compound; symmetry; system; functional; remark; result; experimental value
PbAu₂(CN)₄; #123; -; r2SCAN meta-GGA; -; calculated least direct gap 1.31 eV; -
ZrTi₂Ru; #123; -; the learned potential PET-MAD, at its own relaxed structure and not DFT's; -; "volume in a learned potential, at its own relaxed structure 17.46 Å³ per atom; formation energy in a learned potential, at its own relaxed structures -0.421 eV per atom; energy above rivals in a learned potential, at its own relaxed structures 35 meV per atom"; -
Cu₂TaNbO₆; #148; -; r2SCAN meta-GGA; -; calculated band gap 0.62 eV; -
Tm(OH)₃; #1; -; optB86b-vdW; -; volume 9.3 Å³/atom; -
Tl2Cu2ZrTe4; P42/nnm; no spin; r2SCAN meta-GGA; -; volume 30.1 Å³/atom; -
Zr₅Pt₃; #193; -; r2SCAN meta-GGA; -; volume 19.9 Å³/atom; -
Ba₂CoSiO₆; #4; -; r2SCAN+U; -; volume 16.5 Å³/atom; -
RbAs; #19; -; DFT (PBE); -; magnetic moment 0.00 μB/atom; -
Lu4Ge2O; I4/mmm; -; r2SCAN meta-GGA; -; "shear modulus 53.9 GPa; Young's modulus 136 GPa"; -
NaMnH₃; #221; double counting: fixed, kelvin: 600; PBEsol+DMFT at 600 K with a fixed double counting; -; magnetic ions' share of the states at the poorer edge of the gap by DMFT, taken as 0 if there is no gap or a wide band sets it 0.0 %; -
BiPtTeCl; #29; -; HSE06 hybrid DFT; -; calculated band gap 0.80 eV; -
CsFeCu₃As₂; #11; -; r2SCAN+rVV10; the magnetic order is undecided; magnetic moment 0.00 μB/atom; -
CsRbS₃; #36; -; HSE06 hybrid DFT; -; calculated least direct gap 2.56 eV; -
anti-PbCl2-type Cs₂S; -; -; DFT (PBE); -; formation energy -1.00 eV/atom; formation enthalpy = -87 kcal/mol (298 K)
UMoB₄; #55; -; r2SCAN meta-GGA; the magnetic order is undecided; magnetic moment 0.29 μB/atom; -
KRa₂IO₆; #148; -; r2SCAN meta-GGA; -; "density 7.06 g/cm³; energy above competing phases -61 meV/atom; cohesive energy 4.10 eV/atom"; -
NaAg₃O₂; #72; -; r2SCAN+rVV10; -; formation energy -0.57 eV/atom; -
YPt2Pb; P63/mmc; compare: mixture; DFT (PBE); -; "volume in PBE 21.55 Å³ per atom; formation energy in PBE -0.762 eV per atom"; -
chalcopyrite BeCN₂; #122; -; DFT (PBE); -; bulk modulus 314 GPa; -
monoclinic FeNbO₄; #13; -; r2SCAN+U; -; formation energy -2.48 eV/atom; -
CoHf₂SbTe₂; #160; -; r2SCAN+rVV10; -; formation energy -0.78 eV/atom; -
AgHgSI; #24; -; r2SCAN meta-GGA; -; magnetic moment 0.00 μB/atom; -
Mn₂Cr₄Te₇S; #160; -; r2SCAN meta-GGA; -; "largest atomic moment 4.22 μB; magnetisation 0.70 T; size of the spin polarisation at Fermi level 100 %; lead of parallel spins over the best other order 11.8 meV per magnetic atom"; -
Eu₃SnI₈; #164; -; r2SCAN+rVV10; -; formation energy -1.51 eV/atom; -